Simulation summary

| Formula | Case | Functional | Remark | ¹⁷O quadrupolar coupling constant C_Q [MHz] |
|---|---|---|---|---|
| InGaZnO4 in a low-density amorphous state at 5.53 g/cm³ | O atom (bonded to 2 In and 2 Zn at 1.92 to 2.23 Å), quenched structure 3, no defects | HSE06 on r²SCAN geometries | such values missed their lab check; a learned potential made the glass | -1.37 |